Task: estimate the DFT-PBEsol result for the band of the symmetric Ge-H stretch of GeH3 bonded to Si (mixed with the symmetric Ge-H stretch of GeH3 bonded to Ge; one mode per cell) at the reacting site after the step Ge2H6(g) → GeH3* + GeH3* (at two bonded surface atoms (bare Si and bare Ge)) on H/Si(110) (H-capped everywhere but the reacting site) (computational cell 1.3 nm² in area) (remark: the product may have lower forms).
Answer: average length of the stretching bonds 1.540 Å

Q: What does LC-ωPBE-D3(BJ)/SMD//B3LYP-D4 with no outer waters and a literature proton hydration energy give for the reaction [Ta(C6H4O2)2(OH)(H2O)2](aq) ⇌ [Ta(C6H4O2)2(OH)2]⁻(aq) + H2O + H⁺(aq) (ligand, in any protonation state: catecholate) (remark: the same calculation in ωB97M-V/SMD missed its lab check; the method's mean absolute error on like measurements is 4.1 log units)?
A: The acidity constant pK_a at 25 °C is -2.9.

Task: estimate the DFT (r2SCAN) result for the complex formed by substitutional vanadium on the silicon site and substitutional magnesium on the silicon site in 4H-SiC [P63mc] (4H polytype, charge -1, Cs symmetry, local vibrational mode: the 2nd highest of 5, mostly of atoms other than the defect's Mg, in a phonon gap) (remark: the structure may be metastable in r2SCAN).
Answer: fraction of the mode's kinetic energy on a nearby C atom 0.27, kinetic energy fraction of the mode localized on a C neighbor at 2.07 Å from the defect Mg 0.26, fraction of the mode's kinetic energy on a nearby V atom 0.03 and proportion of the vibrational mode's kinetic energy localised on the magnesium of the defect 0.03

Q: What does DFT-PBEsol give for Zr-site co-substituted SrZrO3 perovskite (1 Mg + 2 Nb, 8-f.u. cell) (lowest-energy configuration located, stress-free, space-group symmetry P-1, a_pc ≤ b_pc ≤ c_pc, clamped single domain at 0 K) (remark: the same calculation in r2SCAN+rVV10 missed its lab check)?
A: The lowest principal static dielectric constant is 39.9, the intermediate principal static dielectric constant is 44.2 and the largest principal component of the total (electronic + ionic) static dielectric tensor is 57.1.

Q: What does binary-encounter-Bethe (BEB) theory on G0W0 levels//ωB97X-D3(BJ) give for gaseous Hf(OMe)4(NHMe2) (name: (dimethylamine)tetramethoxohafnium) (remark: not checked against measurements)?
A: The total electron impact ionisation cross-section at 70 eV is 33.7 Å², the total electron impact ionisation cross-section at 100 eV is 33.3 Å², the total electron impact ionisation cross-section at 200 eV is 27.0 Å², the total electron impact ionisation cross-section at 500 eV is 16.2 Å² and the total electron impact ionisation cross-section at 1000 eV is 9.86 Å².

Task: estimate the DD-r²SCAN result for the complex formed by a silicon-on-nitrogen antisite defect and substitutional magnesium on the silicon site in β-Si3N4 (nitrogen site having 3 silicon neighbours, mean distance 1.73 Å, excess of spin-up over spin-down worth 1 μB at charge 0 and 0 μB at charge -1, charge -1 relaxed to a metastable form) (remark: such values missed their lab check).
Answer: vertical emission energy for radiative capture of an electron by the defect in charge state 0 1.51 eV, vertical photoionisation energy for electron release from charge state -1 3.32 eV, vertical photoluminescence energy for hole capture at charge -1 3.64 eV and vertical photoionization energy for hole emission from charge state 0 5.44 eV

Task: estimate the PBEsol on HSE06 geometries result for the complex formed by substitutional magnesium on the gallium site and substitutional cadmium on the gallium site in GaN (charge -1, spin 1/2, about Cs symmetry, nucleus: N with 3 Ga at 1.91 to 1.92 Å and 1 Mg at 2.05 Å, 3.11 Å from the atom with the most spin).
Answer: ¹⁴N isotropic hyperfine coupling constant 3.87 MHz, ¹⁴N dipolar HFCC A_dip (A∥ = A_iso + 2A_dip) 3.57 MHz, ¹⁴N quadrupole coupling constant e²qQ/h -1.41 MHz and integrated spin magnetization in the atom's Voronoi volume 0.071 electrons

Task: estimate the r²SCAN+rVV10 with HSE06 band edges result for substitutional bromine on the sulfur site in greenockite (CdS) (remark: this method missed its lab check).
Answer: highest stable charge state 1 e and lowest stable charge state q 0.00 e

Q: What does r²SCAN + harmonic transition-state theory give for migration of the oxygen interstitial in cubic RuTi [Pm-3m] (remark: not checked against measurements)?
A: The log10 of the diffusion coefficient in m²/s at 100 °C is -31.5, the log10 of the diffusion coefficient in m²/s at 400 °C is -20.3, the log10 of the diffusion coefficient in m²/s at 800 °C is -15.1, the apparent activation energy of the diffusion coefficient at 400 °C is 1.87 eV and the log10 of the diffusion pre-exponential factor D_0 (m²/s) at 400 °C is -6.3.

Task: estimate the DFT (r2SCAN) result for an O atom (bonded to 2 Ga and 1 Zn; 3.23 Å from the defect) at an O vacancy holding two H (charge 0; as two H on metals; the missing O was bonded to 1 Ga and 3 Zn; nearest metals Ga at 1.8 Å, Zn at 2.1 Å, Zn at 2.2 Å, Zn at 3.1 Å and Zn at 3.2 Å) in amorphous gallium-zinc oxide (1:2 Ga:Zn) (remark: not checked against measurements; a learned potential made the glass; includes a lasting rearrangement of the glass; with the core hole its sign may differ).
Answer: ΔE_B(O 1s, initial state) with respect to the pristine-film O average 0.13 eV and O 1s binding energy shift without final-state effects, relative to the same atom in the absence of the defect 0.17 eV

Q: What does LAK on r²SCAN geometries give for chlorine-doped TiO2 in the anatase (I41/amd) structure (Cl on 3.12% of O sites, 1.8×10²¹ Cl atoms per cm³) (neutral dopant superlattice, lattice fixed at the undoped r2SCAN value, C_s site, without SOC) (remark: not checked against measurements)?
A: The electron–dopant scattering potential (rms matrix element × cell volume) for states 0.66 Å⁻¹ apart and 0.12 eV from the band edge is 28 eV Å³.

Task: estimate the optB86b-vdW result for a bilayer of PtSSe (S-Pt-Se from the bottom) on GaS midway between AbbA BcA and AbbA CaB stacking (stacking written from the bottom layer up, anion sites capitalized, lattice mismatch fully accommodated by strain) (remark: not checked against measurements).
Answer: change in electrostatic potential from the bottom vacuum to the top vacuum 553.6 mV

Q: What does r²SCAN+rVV10 give for Ti/Mo(110) (single adatom, 3% biaxial compression) (remark: this method missed its lab check on metal adatoms)?
A: The adatom binding energy relative to the free atom (negative = bound) is -4.830 eV.

Task: estimate the DFT (r2SCAN) result for a Ga atom (with a share of the trapped electrons; neighbours O at 1.83, 1.84 and 1.93 Å; nearest metal Ga at 2.35 Å; 1.66 Å from the defect) at an O vacancy holding one H (charge -1; as H on metal; the missing O was bonded to 3 Ga; nearest metals Ga at 1.7 Å, Ga at 2.0 Å, Ga at 2.2 Å, Ga at 3.0 Å and Zn at 3.3 Å) in a-InGaZnO4 model prepared by cooling at 3 K/ps (remark: a learned potential made the glass; metals trap two of the electrons, and in HSE06 such forms are almost never as stable as charge +1).
Answer: n_s(defect) − n_s(no defect) within the same atom's sphere 0.06

Task: estimate the PBE0-D3(BJ)/SMD//B3LYP-D4 result for the breaking of the In-As bond in a cluster model of InAs, InCl2(H2O)-AsH2, on reaction with HCl in the aqueous phase (pathway with the new ligand coordinating to the metal first, 3 additional explicit waters, preformed etchant complex at 1 mol/L) (remark: this method missed its lab check; includes the metal's uptake of water; the metal may hold too few waters).
Answer: G(product complex) − G(separated reactants) at 25 °C 7.8 kJ mol⁻¹

Q: What does HISS give for an intact C–O bond near the interface between SiO2 and 4H-SiC(1-100) (0.4 Å into the amorphous SiO2 from interface 1, total charge 0, reaction: C-O + HF → C-F + H-O) (remark: one path at one site in one model; may include a change elsewhere in the stack; not checked against measurements)?
A: The energy of the reaction-path starting point relative to the neutral site and HF at infinite separation is -0.03 eV, the E_TS − E(site⁰) − E(HF, gas) is 2.18 eV and the energy of the reaction-path end point relative to the neutral site and HF at infinite separation is 1.16 eV.

Task: estimate the PW6B95-D3(BJ)//ωB97X-D3(BJ) result for the gas-phase abstraction Ru(cymene)(chd) + CH3 → Ru(cyclo[C(CH(CH3)2)CHCHC(CH2)CHCH])(chd) + CH4 (chd: 1,3-cyclohexadiene, cymene: p-cymene) (remark: the same calculation in ωB97M-V missed its lab check on activation energies).
Answer: enthalpy of activation at 298 K (doublet pathway, from separated reactants) 31.5 kJ mol⁻¹

Q: What does DFT (r2SCAN) give for antimony diffusion by exchange with a vacancy in trigonal W2C [P-31m] (replacing tungsten, with a tungsten-site vacancy as its partner)?
A: The net atomic charge of Sb from Bader analysis, lowest-energy state is 0.07 e, the Sb magnetic moment in the lowest-energy configuration is 0 μ_B, the relaxation volume Ω_rel of the lowest-energy state is 1.2 Å3, the minimum Sb-C distance in the ground state is 2.63 Å and the minimum Sb-W distance in the ground state is 2.67 Å.

Q: What does DFT (r2SCAN) give for an In atom (with a share of the trapped electrons; neighbours O at 2.12, 2.22 and 2.26 Å; nearest metal Zn at 3.05 Å; 1.47 Å from the defect) at an O vacancy with one H 2.8 Å away (charge -1; as H on metal; the missing O was bonded to 2 In, 1 Ga and 1 Zn; the metals nearest to the vacant site are In at 1.5 Å, In at 2.1 Å, Zn at 2.2 Å, Ga at 2.2 Å and Ga at 3.4 Å) in amorphous oxide with a metal composition of In:Ga:Zn = 3:1:2 (remark: not checked against measurements; a learned potential made the glass; metals trap two of the electrons, and in HSE06 such forms are almost never as stable as charge +1; without the cell's charged background, about 0.2 eV higher per unit of positive charge; with the core hole its sign may differ)?
A: The ΔE_B(In 1s, initial state) with respect to the pristine-film In average is 0.47 eV and the In 1s binding energy shift without final-state effects, relative to the same atom in the absence of the defect is 0.03 eV.

Q: What does optB86b-vdW on r²SCAN geometries give for migration of the osmium interstitial in orthorhombic TiSi [Pnma] (a > c > b) (remark: not checked against measurements)?
A: The E_m along [010] is 1.30 eV, the 3D migration barrier is 1.56 eV and the dissolution energy of Os at the rate-limiting saddle point (reference: bulk osmium) is 5.51 eV.

Q: What does harmonic transition-state theory on r²SCAN+rVV10//rev-vdW-DF2 give for the elementary step H2O* → OH* + H* on CH2CHCH2-covered Ru(0001) with 2.9 preadsorbed CH2CHCH2 per nm² (slab area 1.02 × 10⁻¹⁴ cm² per cell) (remark: the same calculation in rev-vdW-DF2 missed its lab check on clean surfaces' barriers)?
A: The log10 of the forward rate constant in s⁻¹ at 200 °C is 7.8, the log10 of the forward rate constant in s⁻¹ at 300 °C is 8.6, the log10 of the forward rate constant in s⁻¹ at 400 °C is 9.2 and the log10 of the reverse rate constant in s⁻¹ at 300 °C, per site at unit coverages is 2.3.

Q: What does RPBE give for an isolated Pt atom adsorbed at the B-type ledge of Pd(111) (triangular microfacet geometry) (remark: the same calculation in r2SCAN+rVV10 missed its lab check on metal adatoms; the adatom is metastable, as it's lower once it enters or rearranges the surface; the slab's magnetism may be an artefact)?
A: The E_ad at the lower side of the step edge (isolated-atom reference, negative = stable) is -4.178 eV.

Task: estimate the DFT-PBEsol result for the band of the Si-O stretch of OH bonded to Hf and Si (mixed with the bend of OH bonded to Si; motion of the slab's own bonds; one mode per cell) at the reacting site after the step O-HfCl3* + Me2NNH2 → O-HfCl2(NHNMe2)* + HCl (earlier: HfCl4 binds at O-H and loses Cl as HCl) on low-cristobalite SiO2(101) (single-silanol coverage: 4.9 nm⁻²) (computational cell 1.6 nm² in area) (remark: not checked against measurements; the product may have lower forms).
Answer: integrated IR absorption intensity per cell, polarised along the surface normal 6.1 km/mol

Task: estimate the r²SCAN on HSE06 geometries result for N on O's site next to Zn on In's site in bixbyite In2O3 [Ia-3] (charge -1, spin 1/2, on the In site with 6 O at a mean 2.19 Å, about C1 symmetry, nucleus: In with 1 N at 2.16 Å and 5 O at 2.18 to 2.24 Å, 2.16 Å from the atom with the most spin) (remark: the sign means little, as η is near 1).
Answer: C_Q(¹¹⁵In) -173 MHz